compound & space group & system & method & remark & result \\
\hline
tungsten disulfide (WS2) & - & primary S recoil, 2H, bonded to 3 W, 150 atoms at 0 K, r2SCAN+rVV10 lattice, kick [-1 0.24 0.76 0.03], 38° off bond, 0.9 Å impact parameter with the S atom 3.0 Å ahead, one run after a 20.6 eV kick & HSE06 on r2SCAN geometries & not checked against measurements & stored energy of the relaxed damage 7.14 eV \\
aluminum fluoride (AlF3) & - & primary Al recoil, α-AlF3, 6 F neighbours, 176-atom supercell at 0 K, PKA direction [1 -0.14 -0.86 -0.18], 22° from the closest bond direction, impact parameter 0.5 Å with the F atom 4.1 Å ahead, single trajectory at E_PKA = 56.3 eV & HSE06 on r2SCAN geometries & not checked against measurements & stored energy of the relaxed damage 5.54 eV \\
hafnium oxide (HfO2) & - & primary O recoil, monoclinic baddeleyite, a < b < c, β = 99°, bonded to 3 Hf, 192-atom supercell at 0 K, recoil along [0.28 -0.91 -1], 45° from pointing at a bonded neighbour, impact parameter 0.3 Å to the O atom 2.5 Å ahead & r2SCAN molecular dynamics & not checked against measurements & stored energy of the relaxed damage for a recoil energy of 39.1 eV 5.08 eV; stored energy of the relaxed damage for a recoil energy of 42.8 eV 5.08 eV \\
Sb2Te3 & - & recoiling Te atom, tetradymite structure, bonded to 3 Sb, 140-atom cell at 0 K, at r2SCAN+rVV10's lattice, kicked along [0.68 -1 0.32 0.05], 28° from pointing at a bonded neighbour, on a line that passes 1.2 Å from the Te atom 4.1 Å ahead, one trajectory after a recoil of 18.8 eV & r2SCAN meta-GGA & not checked against measurements & stored energy of the relaxed damage 3.39 eV \\
IGZO (InGaZnO4) & - & primary O recoil, layered, Ga/Zn-ordered structure, axes b < a < c, bonded to 2 Ga and 2 Zn, 182-atom cell at 0 K, kicked about 3° off [-100], 58° from pointing at a bonded neighbour, on a line that passes 0.5 Å from the Ga atom 3.9 Å ahead & r2SCAN molecular dynamics & not checked against measurements & stored energy of the relaxed damage for a recoil energy of 24.8 eV 5.11 eV \\
AlAs & F-43m & recoiling As atom, bonded to 4 Al, 144-atom cell at 0 K, kicked about 3° off [-1-1-1], 3° from pointing at a bonded neighbour, on a line that passes 0.1 Å from the Al atom 2.5 Å ahead, one trajectory after a recoil of 11.9 eV & PBEsol on r2SCAN geometries & not checked against measurements & stored energy of the relaxed damage 4.61 eV \\
disilicon dinitride oxide (Si2N2O) & - & primary N recoil, sinoite structure, axes c < b < a, PKA bonded to 3 Si, 200-atom supercell, 0 K, recoil about 3° off [001] and 63° from the nearest bond direction, impact parameter 0.2 Å to the N atom 4.8 Å ahead, single trajectory at 61.6 eV PKA energy & HSE06 on r2SCAN geometries & not checked against measurements & stored energy of the relaxed damage 7.90 eV \\
MoS2 & - & recoiling S atom, 2H polytype, bonded to 3 Mo, 150-atom cell at 0 K, at r2SCAN+rVV10's lattice, kicked about 3° off [0001], 47° from pointing at a bonded neighbour, on a line that passes 0.2 Å from the S atom 3.1 Å ahead, one trajectory after a recoil of 32.6 eV & RPBE on r2SCAN geometries & not checked against measurements & stored energy of the relaxed damage 6.48 eV \\
gallium phosphide (GaP) & F-43m, #216 & primary Ga recoil, individual trajectory, 144-atom cell, T = 0 K, struck atom bound to 4 P atoms and given 14.3 eV of kinetic energy, directed about 3° from [111] and 3° from the direction of a bonding partner, P atom 2.4 Å forward along the recoil axis at a lateral offset of 0.1 Å & HSE06 on r2SCAN geometries & not checked against measurements & stored energy of the relaxed damage 7.21 eV \\
silicon carbide (SiC) & P6_3mc, #186 & primary C recoil, 4H stacking, struck atom on one of the non-equivalent sites with 4 Si first neighbours, 0 K cell of 192 atoms, knock-on direction [-1 0.52 0.48 0.73], tilted 45° from the vector to a bonded neighbour, Si atom 4.3 Å ahead along the recoil line and 0.9 Å off it & r2SCAN molecular dynamics & not checked against measurements & stored energy of the relaxed damage for a recoil energy of 29.7 eV 11.86 eV \\
aluminum antimonide (AlSb) & F-43m, #216 & primary Al recoil, primary knock-on atom with 4 bonds to Sb, given 20.6 eV of kinetic energy along [-1 0.15 0.55], 46° from head-on with a bonded neighbor, aimed 1.2 Å wide of the Sb atom 5.0 Å ahead, one 144-atom simulation at 0 K & RPBE on r2SCAN geometries & not checked against measurements & stored energy of the relaxed damage 3.88 eV \\
tungsten diselenide (WSe2) & - & primary Se recoil, 2H, PKA with 3 W neighbours, 150 atoms, T = 0 K, r2SCAN+rVV10 lattice, direction [-1 0.04 0.96 0.42], 4° from the closest bond vector, passing 0.2 Å from the W atom 2.5 Å ahead, one run with E_PKA = 35.7 eV & r2SCAN meta-GGA & not checked against measurements & stored energy of the relaxed damage 9.05 eV \\
ordered In0.5Ga0.5As & - & primary In recoil, ZB with CuAu ordering, 4 As nearest neighbours, 144-atom cell, 0 K, PKA direction ~3° off [111], 2° off the nearest-neighbour bond, straight-line miss distance 0.1 Å at the As atom 2.6 Å ahead, single run at 10.9 eV & PBEsol on r2SCAN geometries & not checked against measurements & stored energy of the relaxed damage 4.68 eV \\
BN & F-43m & recoiling B atom, bonded to 4 N, 184-atom cell at 0 K, kicked about 3° off [100], 53° from pointing at a bonded neighbour, on a line that passes 0.2 Å from the B atom 3.6 Å ahead, one trajectory after a recoil of 35.7 eV & RPBE on r2SCAN geometries & not checked against measurements & stored energy of the relaxed damage 15.45 eV \\